| Formula | Symmetry | Theory | Density [g/cm³] | Energy above the convex hull of competing phases [meV per atom] |
|---|---|---|---|---|
| SnCoCs2O4 | I-4 | r2SCAN+U | 5.37 | 48 |